| Crystal | Space group | System | Functional | Remark | Result |
|---|---|---|---|---|---|
| the gas-phase silylation MoBr4 + Si2H6 → Mo(SiH3)Br3 + SiH3Br | - | - | CCSD(T)//ωB97X-D3(BJ) | not checked against measurements | reaction enthalpy at 298 K 0.5 kJ/mol |
| amorphous phase of HfO$_2$ | - | reaction Hf-O + H2O → Hf-OH + H-O of one molecule with one Hf-O bond, site-averaged over 3 representative bonds | rev-vdW-DF2 on r2SCAN+rVV10 geometries | barely checked against measurements; a learned potential made the glass; probably about 0.2 eV too low, to judge by coupled cluster on molecules; the search is unsure in glasses with a metal; many such bonds gave no path; at some sites the attacked bond doesn't fully break; at some sites it includes a lasting rearrangement of the glass; at some sites a higher saddle may lie on the way | transition-state energy (relative to the free gas and the empty glass) 2.06 eV |
| Al(C$_2$H$_5$)$_3$(ads) on Al$_3$Sc(111) with Al/Sc termination | - | - | rev-vdW-DF2 | this method missed its lab check | adsorption energy (negative if bound) -1.43 eV; formation energy (against Al(s), CH4(g) and H2(g)) 2.98 eV |
| D024 HfPt$_3$ | P6$_3$/mmc | at the r2SCAN equilibrium geometry | r2SCAN + Boltzmann transport with a constant relaxation time | this method missed its lab check on Hall coefficients for a constant mean free path; a component's sign depends on the scattering that is assumed | ordinary weak-field Hall coefficient at 295 K (negative if electron-like) (field along a) 23.4 ×10⁻¹⁰ m³/C; ordinary weak-field Hall coefficient at 295 K (negative if electron-like) (field along c) 89.5 ×10⁻¹⁰ m³/C; ordinary weak-field Hall coefficient at 295 K (negative if electron-like) (averaged over directions) 45.4 ×10⁻¹⁰ m³/C |
| a-In–Ga–Zn–O with cation ratio In:Ga:Zn = 4:2:3 | - | O atom (bonded to 1 In and 1 Ga; to 2 In and 1 Ga without the defect; 3.20 Å from the defect) at an O vacancy (charge 0; the missing O was bonded to 1 In and 2 Ga; nearest metals Ga at 1.5 Å, In at 1.7 Å, Ga at 2.9 Å, In at 3.0 Å and Zn at 3.2 Å) | HSE06 on r2SCAN geometries | such values missed their lab check; a learned potential made the glass | quadrupole coupling C_Q of ¹⁷O 5.39 MHz |
| vacancy-compensated Sc-doped Pca2₁ HfO$_2$, Sc on 12.5% of cation sites and vacancies on 3.12% of O sites | - | (001) film, equibiaxial strain +2%, one SQS realization, cell contents Hf$_{28}$Sc$_4$O$_{62}$ | HSE06 on r2SCAN+rVV10 geometries | not checked against measurements | calculated band gap (counting any defect levels) 5.5 eV |
| a-In–Ga–Zn–O with cation ratio In:Ga:Zn = 3:1:1 | - | In atom (bonded to 6 O; 3.81 Å from the defect) at interstitial H (charge +1; as a hydroxyl; nearest metals Zn at 2.4 Å, In at 2.6 Å, Ga at 2.7 Å, In at 3.1 Å and In at 3.1 Å) | HSE06 on r2SCAN geometries | such values missed their lab check, which had only other elements; a learned potential made the glass | quadrupole coupling C_Q of ¹¹⁵In 115 MHz |
| cubic elemental rhodium | Fm$\bar{3}$m | Al_Rh-O_i pair, supercell with 108 lattice sites | PBEsol on rescaled r2SCAN geometries | not checked against measurements; the interaction reaches far, so further shells and periodic images may matter | binding energy (of the most stable configuration found, positive if they attract) 0.858 eV |
| ZnF$_2$ (110) surface | - | reaction Zn* + 2 F* + Hacac(g) → Zn vacancy + ZnF(acac)(g) + HF(g) at a top Zn atom (originally bonded to 5 F), 1.65 nm² supercell | r2SCAN+rVV10 | this method missed its lab check on which materials etch | overall reaction energy per atom removed 3.48 eV |
| vacancy-compensated Sc-doped Pca2₁ ZrO$_2$, Sc on 6.25% of cation sites and vacancies on 1.56% of O sites | - | in-plane lattice fixed to the polar phase's (111) plane at +1% biaxial strain, most stable orientation of this phase, one Zr$_{30}$Sc$_2$O$_{63}$ special quasirandom structure | r2SCAN+rVV10 | - | mean Bader charge of Sc 2.12 e; mean Bader charge of Zr 2.69 e; mean Bader charge of O -1.35 e |
| interstitial H in amorphous In2O3 | - | 180-atom sample no. 5 | DD-PBE0 | a learned potential made the glass; the activation energy is too high, to judge by measurements | long-range migration barrier from the deepest site (charge +1) 1.39 eV |
| hydroxylated ($\bar{1}$11) surface of monoclinic ZrO$_2$ with 4.5 bridging OH groups per nm² | - | surface O atom (bonded to H and Zr; accepting an H bond from O; 0.8 Å above the adsorbate-free surface's top heavy atom) beside intact adsorbed EtOH, θ = 0.75 nm⁻² | r2SCAN on r2SCAN+rVV10 geometries | a bond of the surface opens | Bader charge of O (ground state) -1.30 e; Bader charge of O (with the core hole, counting its charge) -0.80 e |
| α-cristobalite SiO$_2$(101) with 4.9 Q³ silanols/nm² | - | surface O atom (bonded to Si, and to Zr of the adsorbate; 0.3 Å below the adsorbate-free surface's top heavy atom) beside the adsorbed product of the step O-ZrCl3* + NH3 → O-ZrCl2(NH2)* + HCl (earlier: ZrCl4 binds at O-H and loses Cl as HCl), θ = 0.61 nm⁻² | r2SCAN ΔSCF on r2SCAN+rVV10 geometries | its lab check passed, but had no case like this; the product may have lower forms | core-level O 1s binding energy (from the vacuum level of the adsorbate-free surface, calibrated to one measured line) 537.12 eV; core-level O 1s binding-energy shift (relative to the substrate's own line) -0.86 eV; initial-state part of the O 1s shift (relative to the substrate's own line) -0.15 eV; final-state (screening) part of the O 1s shift (relative to the substrate's own line) -0.71 eV |
| AlN (wurtzite), Mg content 8.33% and Si content 8.33% of cation sites | - | (0001) film, biaxial strain ε = +1%, one Al$_{40}$Mg$_4$Si$_4$N$_{48}$ quasirandom cell, no domain walls | r2SCAN+rVV10 | - | clamped-ion piezoelectric constant e33 -0.36 C/m²; internal-strain part of the piezoelectric constant e33 2.05 C/m²; clamped-ion elastic constant C33 451 GPa |
| amorphous gallium-zinc oxide (1:1 Ga:Zn) | - | Zn atom (with a share of the trapped electrons; neighbours O at 1.99, 2.02 and 2.02 Å; nearest metal Ga at 2.62 Å; 1.97 Å from the defect) at an O vacancy holding one H (charge -1; as H on metal; the missing O was bonded to 1 Ga and 3 Zn; nearest metals Ga at 1.5 Å, Zn at 1.7 Å, Zn at 1.8 Å, Zn at 2.0 Å and Ga at 3.3 Å) | LAK ΔSCF on r2SCAN geometries | not checked against measurements; a learned potential made the glass; metals trap two of the electrons, and in HSE06 such forms are almost never as stable as charge +1; without the cell's charged background, about 0.2 eV higher per unit of positive charge | core-level Zn 2p binding-energy shift (relative to its element's mean in the defect-free film) 0.34 eV |
| the gas-phase reaction Nb(SiMe3)Cl4 → NbCl4 + SiMe3 | - | - | CCSD(T)//PBE0-D3(BJ) | not checked against measurements | bond dissociation enthalpy at 298 K 165.7 kJ/mol |